compound, symmetry, case, theory, 50% quantile of the κ_L-weighted phonon frequency distribution for a 100 nm grain size [cm-1], 90% quantile of the κ_L-weighted phonon frequency distribution for a 100 nm grain size [cm-1]
S6 Sc1 Y3, No. 148, at 600 K, DFT-r2SCAN, 52, 136
Dy2SnS5, Pbam, at 300 K, DFT-r2SCAN, 69, 189
S4 Sn1 Zn2, No. 121, at 300 K, DFT-r2SCAN, 55, 97
Be1 S1, No. 136, at 600 K, DFT-r2SCAN, 167, 275